- hydroxylated (101) face of α-cristobalite SiO$_2$ with 4.9 OH nm⁻² present as single silanols, band of the rock of CH3 bonded to Si (mixed with the antisymmetric Si-C stretch of CH3 bonded to Si; the 2nd highest in wavenumber of 3 such; 2 modes per cell) at the reacting site before the step O-SiMe3* + InMe3 → O-InMe2* + SiMe4 (earlier: SiMe3(NMe2) binds at O-H and loses NMe2 as HNMe2), 1.6 nm² cell: r²SCAN+rVV10 (remark: such values missed their lab check in r2SCAN+rVV10) harmonic wavenumber (intensity-weighted mean) 763 cm-1, harmonic wavenumber with D in place of H 621 cm-1
- monoclinic ZrO2 (P21/c), Ga on Zr's site, charge +2, spin 3/2, about C1 symmetry, nucleus: O with 1 Ga at 2.17 Å and 2 Zr at 2.29 to 2.36 Å, with the most spin: DD-PBE0 on HSE06 geometries (remark: a lower, rearranged state exists) isotropic ¹⁷O hyperfine coupling a -16.0 MHz, axial ¹⁷O hyperfine coupling b (A∥ = a + 2b) -41.8 MHz, quadrupole coupling eQVzz/h of ¹⁷O -13.7 MHz, net spin on the atom (in its Voronoi cell) 0.913 electrons
- amorphous Si3N4 with 4.3 NH2 and 4.3 NH per nm², O atom (in a molecule with no bond to the surface; bonded to C; accepting an H bond from N) of intact adsorbed acetic acid, coverage 0.86 per nm²: r²SCAN ΔSCF on r²SCAN+rVV10 geometries (remark: its lab check passed, but had no case like this; one small patch, and a learned potential made the glass; the surface is metastable, as it has a lower form) core-level O 1s binding energy (from the vacuum level of the adsorbate-free surface, calibrated to one measured line) 535.91 eV
- HfZrO4 (Pc), W on Hf's site next to interstitial H, net spin 1 μB at charge 0 and 2 μB at charge -1, in a metastable form at charge 0: r2SCAN meta-GGA (remark: such energies were too low in their lab check) vertical emission energy if radiative (electron capture at charge 0) 0.25 eV, vertical photoionization energy (electron release from charge -1) 2.25 eV
- the Σ3 (111)[1-10] symmetric tilt grain boundary in fluorite NiSi2, pulled along its normal at 0 K with the lateral lattice held, 30-site bicrystal 3.8 Å across at its narrowest with boundaries 16 Å apart: DFT (PBEsol) (remark: not checked against measurements) change in the ideal tensile strength from the perfect crystal's (that being pulled the same way in its smallest cell) -55.0 %
- Cl-covered Ge(001)-2×1, reaction SiH2Cl2(g) + Cl* → H* + SiHCl3(g) (exchange with a surface group; the two bonds swap partners) at a surface Ge atom, 2.56 nm² cell: ωB97M-V//r²SCAN+rVV10 with a CCSD(T) cluster correction (remark: not checked against measurements) adsorption energy before reaction (negative if bound) -0.28 eV, reaction energy (from the separated reactants to the separated products) -0.36 eV, reaction energy (from the separated reactants to the adsorbed products, before desorption) -0.62 eV, desorption energy of the gaseous product 0.26 eV
- a-InGaZnO$_4$ at a low density of 4.75 g/cm³, O atom (bonded to 2 In and 1 Zn; 3.00 Å from the defect) at two interstitial H from a split H2 (charge 0; as one H on metal and a hydroxyl; the metals nearest to either H are In at 1.7 Å, Zn at 2.4 Å, Zn at 2.4 Å, In at 2.8 Å and Zn at 3.4 Å): LAK on r²SCAN geometries (remark: such values missed their lab check; a learned potential made the glass; the structure isn't a minimum in HSE06) quadrupole coupling C_Q of ¹⁷O 3.55 MHz
- reaction MoCp(CO)2(NO)* → Mo(CO)2(NO)* + (Cp)* on Mo(321) precovered with 10.8 NH per nm², 1.67 nm² cell: rev-vdW-DF2 (remark: this method missed its lab check on clean surfaces' barriers; the surface itself rearranges; an adsorbed state may be short-lived; it may split as it lands; the barrier may be far too high, as the path may not begin at the reactant's lowest pose; only an estimate, as no saddle converged) activation barrier from the adsorbed reactant 2.04 eV
- gas-phase dissociative electron attachment e⁻ + MgCp2 → MgCp + Cp⁻: CCSD(T)//ωB97X-D3(BJ) (remark: not checked against measurements) thermochemical threshold energy at 0 K 1.71 eV
- NH$_3$* → NH$_2$* + H* on Ir(111) with 2.5 Me-amd per nm², 1.61 nm² cell, Me-amd: N,N'-dimethylacetamidinate: harmonic transition-state theory on rev-vdW-DF2 (remark: this method missed its lab check on clean surfaces' barriers; any barrier to entering the layer is left out) log10 of the reaction probability per collision from the gas (300 °C, if the layer doesn't block it) -4.4
- SiH$_3$SiHSiH$_3$ adsorbed on Si-terminated tetragonal WSi$_2$(112) precovered with 4.0 N(CH$_3$)$_2$ per nm², 1.24 nm² cell: rev-vdW-DF2 net Bader charge on the adsorbate -0.10 e, work function change on adsorption 0.37 eV, highest harmonic wavenumber of the adsorbate 2158 cm-1
- substitutional Zr at the Co site 3.8 Å below the Co/Si-terminated CoSi$_2$(110) surface, Zr relaxes off the site: rev-vdW-DF2 height of Zr above the clean surface's top atoms -2.84 Å, displacement of Zr from the lattice site 0.96 Å, distance from Zr to the nearest Si 2.59 Å, Bader charge of Zr 1.22 e, largest displacement of a host atom 1.04 Å
- BSG (Si$_{30}$B$_8$O$_{72}$, B:Si = 4:15), one CO2 molecule, at one cell's lowest site, centred 2.85 Å from the nearest atom of the undisturbed glass, closest contact C to O 2.86 Å: PBE0-D3(BJ) on r²SCAN+rVV10 geometries (remark: not checked against measurements; the glass is a bond-switching model) solution energy (from the free gas, negative if bound) -0.39 eV
- unmodified copper (100), ordered monolayer of the carboxylic acid C7HF5O2 (R-COOH → RCOO* + ½ H2, R = pentafluorophenyl), 3.16 molecules per nm², 2 per cell: rev-vdW-DF2 mean number of bonds to the surface 3 per molecule, mean bond length from the molecule's O to the surface's Cu 2.07 Å
- a 5-atom Pt cluster on bare rutile TiO2(110), unreacted with the surface: rev-vdW-DF2 (remark: the same calculation in r2SCAN+rVV10 missed its lab check; depends on the slab's thickness) energy of the heaped or upright form less the flat-lying form -0.52 eV
- hydroxylated w-ZnO(0001) with a bridging OH coverage of 5.6 nm⁻², C atom (bonded to O and 2 C, and to O of the surface) of intact adsorbed acetylacetone (enol), coverage 0.92 per nm²: PBEsol ΔSCF on r²SCAN+rVV10 geometries (remark: not checked against measurements; the slab has an unscreened polarization field; at best metastable, as a reacted form is lower; a bond of the surface opens) core-level C 1s binding-energy shift (relative to C bonded to O and 2 C in gaseous Hacac, 1.31, 1.38 and 1.49 Å from its heavy neighbours) -1.81 eV
- Rh(hfac)(CO)$_2$* → Rh(CF$_3$C(O)CC(CF$_3$)O)(CO)$_2$* + H* on Rh(211) at 5.6 O per nm² precoverage, 1.78 nm² cell, hfac: hexafluoroacetylacetonate: r²SCAN+rVV10//rev-vdW-DF2 (remark: the same calculation in rev-vdW-DF2 missed its lab check on clean surfaces' barriers; the slab's lower magnetic state isn't used; it binds differently on the clean surface) energy of the transition state less that on the clean surface, both relative to the gas 2.07 eV
- gaseous SnBr2, name: tin dibromide: binary-encounter-Bethe (BEB) theory on G0W0 levels//ωB97X-D3(BJ) (remark: not checked against measurements) electron-impact ionization rate coefficient (Maxwellian electrons, kT = 2 eV) 6e-16 m³/s, electron-impact ionization rate coefficient (Maxwellian electrons, kT = 3 eV) 4.6e-15 m³/s, electron-impact ionization rate coefficient (Maxwellian electrons, kT = 5 eV) 2.7e-14 m³/s, electron-impact ionization rate coefficient (Maxwellian electrons, kT = 10 eV) 1.2e-13 m³/s
- the aqueous equilibrium [As(C3H2O4)(OH)4]⁻ ⇌ [AsO2(C3H2O4)(OH)]²⁻ + H2O + H⁺, ligand, in any protonation state: malonate: LC-ωPBE-D3(BJ)/SMD//B3LYP-D4 with no outer waters and a literature proton hydration energy (remark: the same calculation in ωB97M-V/SMD missed its lab check; the method's mean absolute error on like measurements is 4.1 log units) pKa at 25 °C 7.8
- bare W(110) plus 14.2 F/nm², one impact of a neutral 15 eV Ar atom, incident along the normal, aimed at a point 0.1 Å from the middle of the widest gap between the top atoms, on a line that passes 1.92 Å from F 1.6 Å above the top and 1.74 Å from F 1.2 Å above the top, slab at 0 K, depths below the host's highest atom, negative above it: r²SCAN molecular dynamics (remark: one trajectory, not a mean) distance from the projectile to its nearest atom (at 1.3 fs) 3.26 Å, distance from the projectile to its nearest atom (at 8.9 fs) 2.77 Å, distance from the projectile to its nearest atom (at 16.6 fs) 2.36 Å, distance from the projectile to its nearest atom (at 24.4 fs) 2.09 Å, distance from the projectile to its nearest atom (at 35 fs) 2.00 Å, distance from the projectile to its nearest atom (at 41.5 fs) 1.84 Å
- Ti-doped polar orthorhombic HfO$_2$ (Pca2₁) with Ti on 12.5% of cation sites, (001) film at -2% biaxial strain, one quasi-random Hf28Ti4O64 cell, uniform polarization reversal with the polar and spacer layers swapping roles: DFT-LDA (remark: the same calculation in r2SCAN+rVV10 missed its lab check; real films switch at far lower fields) intrinsic coercive field from the path's steepest slope (forward) 20.5 MV/cm, intrinsic coercive field from the path's steepest slope (backward) 20.1 MV/cm
- gas-phase dissociation Mg(NH2)(NEt2) → Mg(NEt2) + NH2: CCSD(T)//ωB97X-D3(BJ) (remark: not checked against measurements) bond dissociation energy at 0 K 3.67 eV
- sapphire (aluminum(III) oxide), (La$_{\mathrm{Al}}$–O$_{\mathrm{i}}$) defect complex, charge 0, atom: O with 1 O at 1.44 Å, 2 Al at 1.83 to 1.97 Å and 1 La at 2.51 Å, bonded to the defect's own O: PBEsol ΔSCF on r²SCAN geometries (remark: such values missed their lab check) core-level O 1s binding-energy shift (relative to the perfect crystal) 1.45 eV
- unmodified platinum (111), ordered monolayer of the alcohol C18H38O (R-OH → RO* + ½ H2, R = octadecyl): optB88-vdW on rev-vdW-DF2 geometries (remark: not checked against measurements; a small difference, which magnifies errors) reaction energy per added molecule (on going from 3.75 to 4.28 per nm², negative if favourable) -1.1 eV, reaction energy per added molecule (on going from 4.28 to 5.00 per nm², negative if favourable) -1.4 eV
- zinc blende indium monophosphide, Ga$_{\mathrm{P}}$ center, charge -1, spin 1/2, about C1 symmetry, nucleus: In with 1 Ga at 2.55 Å and 3 P at 2.57 to 2.62 Å, 2.55 Å from the atom with the most spin: DD-PBE0 on HSE06 geometries net spin on the atom (in its Voronoi cell) 0.046 electrons
- Al(111) (clean), band of the rock of CH3 bonded to Si (mixed with the antisymmetric Si-C stretch of CH3 bonded to Si; the 2nd highest in wavenumber of 3 such; 2 modes per cell) at the reacting site before the step SiMe3* → SiMe2* + Me* (earlier: SiMe3(NMe2) dissociates at its bond to NMe2), 1.1 nm² cell: r²SCAN+rVV10 (remark: such values missed their lab check in r2SCAN+rVV10) harmonic wavenumber of the band's lowest mode 723 cm-1, harmonic wavenumber of the band's highest mode 728 cm-1
- initially clean buckled-dimer Si(100)-p(2×2) with 13.5 F atoms added per nm², one impact of a neutral 35 eV Ar atom, incident along the normal, on a line that passes 0.72 Å from F 1.0 Å above the top and 1.81 Å from Si 0.2 Å below the top, slab at 0 K, depths below the host's highest atom, negative above it: r²SCAN molecular dynamics (remark: one trajectory, not a mean) kinetic energy of the slab (at 32.2 fs) 16.01 eV, kinetic energy of the slab (at 42.5 fs) 15.07 eV, kinetic energy of the slab (at 77.8 fs) 13.44 eV, kinetic energy of the slab (at 129.4 fs) 8.91 eV, kinetic energy of the slab (at 198.4 fs) 11.46 eV, kinetic energy of the slab (at 258.4 fs) 11.61 eV
- CH$_3$ adsorbed on Ru(10$\bar{1}$5) precovered with trimethylenemethane at 2.2 per nm², 1.35 nm² cell, tmm: trimethylenemethane: r²SCAN+rVV10//rev-vdW-DF2 (remark: the same calculation in rev-vdW-DF2 missed its lab check on clean surfaces; the layer rearranges into a lower form than its reference; the layer has a lower arrangement that the search missed; the search may have missed a lower arrangement of the layer) adsorption energy (negative if bound) -2.39 eV, change in adsorption energy from the clean surface (positive if weaker) 0.21 eV
- a-In-Zn-O (cation ratio In:Zn = 2:1), O atom (bonded to 1 In and 2 Zn; to 2 In and 2 Zn without the defect; 2.64 Å from the defect) at an O vacancy holding one H (charge +1; as H on metal; the missing O was bonded to 3 In and 1 Zn; nearest metals In at 2.1 Å, Zn at 2.4 Å, In at 2.6 Å, In at 2.7 Å and In at 3.0 Å): r2SCAN meta-GGA (remark: not checked against measurements; a learned potential made the glass; includes a lasting rearrangement of the glass; without the cell's charged background, about 0.2 eV higher per unit of positive charge; with the core hole its sign may differ) initial-state O 1s binding-energy shift (relative to its element's mean in the defect-free film) 0.20 eV, initial-state O 1s binding-energy shift (relative to the same atom without the defect) 0.13 eV
- amorphous In-Ga-Zn oxide (In:Ga:Zn = 2:3:1), O atom (neighbours Ga at 1.80 Å (which has 5 O), In at 2.03 Å (6 O), In at 2.11 Å (6 O); 3.92 Å from the defect) at an O vacancy (charge 0; the missing O was bonded to 1 In, 1 Ga and 2 Zn; nearest metals Ga at 1.3 Å, Zn at 1.8 Å, Zn at 1.9 Å, In at 2.4 Å and In at 3.3 Å), 1 eV broadening, energy scale calibrated to ZnO's measured peak: r²SCAN with a full core hole (remark: such values missed their lab check; a learned potential made the glass) onset of the O K-edge absorption (where the cross-section reaches 0.25 Mb) 532.28 eV, centroid of the O K-edge absorption (over 528 to 548 eV) 538.91 eV, peak energy of the O K-edge absorption (1st of 3 peaks) 533.6 eV, peak energy of the O K-edge absorption (2nd of 3 peaks) 538.0 eV, peak energy of the O K-edge absorption (3rd of 3 peaks) 545.8 eV
- silyl-transfer reaction MoI$_4$ + Si$_2$H$_6$ → Mo(SiH$_3$)I$_3$ + SiH$_3$I in the gas phase: ωB97X-D3(BJ) Mo-Si distance (new bond in the first product) 2.46 Å, Mo-Si Mayer bond order (new bond in the first product) 1.02, Hirshfeld charge on the Mo in the first product 0.30 e, Si-I distance (new bond in the second product) 2.42 Å, Si-I Mayer bond order (new bond in the second product) 1.14, Hirshfeld charge on the Si in the second product 0.28 e
- Ni(dmap)2 adsorbed on Al/Ni-terminated NiAl(110) precovered with 2.4 CH3 per nm², 1.64 nm² cell, dmap: 1-dimethylamino-2-propoxide: r²SCAN+rVV10//rev-vdW-DF2 (remark: the same calculation in rev-vdW-DF2 missed its lab check on clean surfaces) adsorption energy (negative if bound) -2.45 eV, change in adsorption energy from the clean surface (positive if weaker) 0.05 eV